Computed values

With r2SCAN meta-GGA, we obtain for the (10-10) surface of Ca6NiSb2 (space group P-62m) (7.1 Å film) an electron work function of 2.83 eV.

With DFT (PBEsol), we obtain for the (11-20) surface of Ni<sub>2</sub>TiLaGe<sub>2</sub> (space group P-3m1) (6.1 Å thick film) an electron work function of 3.86 eV.

With DFT (PBEsol), we obtain for the (010) surface of Ga<sub>5</sub>NiPdSr (space group Imm2) (14.2 Å thick film) an electron work function of 3.98 eV.

With HSE06 hybrid DFT, we obtain for a two-dimensional crystal of GeSbTe<sub>3</sub> (space group R3m) (1 monolayer) (remark: doubtful) an electron work function of 5.00 eV.

Calculations on the (001) surface of Zn<sub>3</sub>Ag<sub>2</sub>Au<sub>6</sub> (space group C2/m) (10.3 Å thick film) with vdW-DF2 yield an electron work function of 4.97 eV.

Calculations on the (010) surface of Sc2Co2Si (space group C2/c) (10.0 Å film) with r2SCAN meta-GGA yield an electron work function of 3.71 eV.

Calculations on the (001) surface of SnZr<sub>2</sub> (space group Pnma) (13.7 Å thick film) with DFT-LDA yield an electron work function of 3.14 eV.

Calculations on a (110) film of Pt2Ag3 (about 9 Å thick ({210} on the underlying cubic axes), with Au for the outermost Ag) with DFT (PBEsol) yield an electron work function of 5.12 eV.

Calculations on the (10-10) surface of OsHfAs (space group P-62m) (11.3 Å thick film) with HSE06 hybrid DFT yield an electron work function of 3.92 eV.

With r2SCAN meta-GGA, we obtain for a (100)-oriented slab of In<sub>3</sub>Au (approximately 10 Å thick) an electron work function of 3.99 eV.

With AM05, we obtain for the (110) surface of Sn<sub>2</sub>InPd<sub>3</sub> (space group Cmcm) (12.2 Å thick film) an electron work function of 4.07 eV.

Calculations on the (101) surface of BiSn<sub>2</sub>Ga<sub>2</sub> (space group I4/mmm) (3.8 Å thick film) with TASK yield an electron work function of 4.13 eV.

Calculations on the (11-20) surface of Nb<sub>2</sub>CSb (space group R-3m) (11.4 Å thick film) with r2SCAN meta-GGA yield an electron work function of 4.03 eV.

Calculations on the (001) surface of Ga-III (space group I4/mmm) (11.2 Å film) with r2SCAN meta-GGA (remark: doubtful) yield an electron work function of 4.14 eV. As measured, Ga (Cmce) has a work function of 4.1 eV.

With DFT (PBEsol), we obtain for the (100) surface of ScGdGe (space group I4/mmm) (6.3 Å thick film) an electron work function of 3.43 eV.

With DFT (PBEsol), we obtain for the (100) surface of ScYAs (space group P4/nmm) (10.2 Å thick film) an electron work function of 3.41 eV.

Calculations on the (100) surface of Ag<sub>4</sub>SrGe<sub>2</sub> (space group Cmmm) (6.6 Å thick film) with DFT (PBEsol) yield an electron work function of 4.00 eV.

Calculations on the (100) surface of Ta2PtPd4 (space group C2/m) (4.4 Å film) with r2SCAN meta-GGA yield an electron work function of 4.45 eV.

Calculations on the (001) surface of Y2Al3Si2 (space group C2/m) (12.9 Å film) with HSE06 hybrid DFT yield an electron work function of 3.74 eV.

Calculations on the (10-11) surface of Pt<sub>3</sub>Sc<sub>2</sub>Mg<sub>2</sub> (space group R-3m) (11.6 Å thick film) with DFT-LDA yield an electron work function of 2.63 eV.

Calculations on the (110) surface of RhSnTe (space group P21/c) (8.8 Å film) with vdW-DF3-opt2 yield an electron work function of 4.91 eV.

With DFT (PBEsol), we obtain for the (10-11) surface of Ni<sub>3</sub>Pd<sub>2</sub> (space group R-3m) (6.8 Å thick film) an electron work function of 4.96 eV.

Calculations on Sb substituting for Te (next to 2 Nb and 1 V) in a sheet of Nb3VTe8 (12.5% Sb) with HSE06 hybrid DFT (remark: not the ground state; doubtful: this k-mesh is coarse for a metal) yield an electron work function of 4.87 eV.

Calculations on the (001) surface of Cr3Mn4 (space group I4/mmm) (9.7 Å film) with v2-sregTM yield an electron work function of 4.24 eV.